Li6PO5I (F-43m) by SevenNet-0+D3(BJ) (machine-learned potential) => shear modulus (VRH average) 31.32 GPa, E_VRH 80.46 GPa, C11 105.1 GPa, C12 40.71 GPa, C44 30.75 GPa, isotropic Poisson ratio (VRH) 0.284
Sc3ZnGa3Ge2 (P-62m) by MACE-MPA-0 (machine-learned potential) => shear modulus (VRH average) 34.50 GPa, E_VRH 91.14 GPa, C11 117.4 GPa, C12 75.49 GPa, C13 57.63 GPa, C33 147.3 GPa
intermetallic Nd2Ir3Pt (R-3m, #166) by MACE-MPA-0 (machine-learned potential) => shear modulus (VRH average) 54.55 GPa, E_VRH 147.6 GPa, maximum zone-centre vibrational frequency of the computational cell 189.8 cm^-1, mixing energy relative to NdPt2 and NdIr2 in the Fd-3m structure 18.01 meV per atom, isotropic Poisson ratio (VRH) 0.353, longitudinal wave speed cL in a polycrystal 3.969 km/s
Mg3NbSbO8 (R3m, #160) by PBEsol => shear modulus (VRH average) 54.74 GPa, E_VRH 141.7 GPa, maximum zone-centre vibrational frequency of the computational cell 849.7 cm^-1, mixing energy relative to Mg3Sb2O8 and Mg3Nb2O8 in the R-3m structure -1.198 meV per atom, isotropic Poisson ratio (VRH) 0.294, longitudinal wave speed cL in a polycrystal 6.502 km/s
InAlPSb (P-4m2, #115) by PBEsol => shear modulus (VRH average) 29.55 GPa, E_VRH 76.13 GPa, C11 107.3 GPa, C12 27.40 GPa, C13 45.97 GPa, C33 85.36 GPa
Al4PAs2Sb (P-4m2, #115) by LDA => shear modulus (VRH average) 38.83 GPa, E_VRH 99.05 GPa, C11 134.3 GPa, C12 31.74 GPa, C13 55.90 GPa
indium aluminum sulfide (InAlS2) (Cc, #9) by PET-OMAD-S (machine-learned potential) => shear modulus (VRH average) 19.55 GPa, E_VRH 49.25 GPa, isotropic Poisson ratio (VRH) 0.259, longitudinal wave speed cL in a polycrystal 4.039 km/s, transverse elastic wave velocity in the polycrystal 2.302 km/s, Debye temperature ΘD from the average sound velocity 267.2 K
Au2GeS3 (Cc) by PBEsol => shear modulus (VRH average) 13.72 GPa, E_VRH 36.80 GPa, isotropic Poisson ratio (VRH) 0.342, longitudinal wave speed cL in a polycrystal 2.810 km/s, transverse elastic wave velocity in the polycrystal 1.379 km/s